First-principles data

CsTlHg2Se4 in I222
functional: HSE
highest zone-centre vibrational wavenumber from HSE06, excluding the LO shift: 247 cm^-1
HSE06-calculated scattering efficiency S of the strongest Raman band in the 150–450 cm⁻¹ region: 3006.6 10⁻⁹ per cm and steradian
HSE06 differential Raman cross section per unit volume summed over all non-LO lines between 150 and 450 cm⁻¹: 5277.1 10⁻⁹ per cm and steradian
area of the most intense Raman band in the 150–450 cm⁻¹ range as a percentage of the full-spectrum area (HSE06): 40 %
wavenumber of the most intense Raman band in the 150–450 cm⁻¹ region at the HSE06 level: 158 cm^-1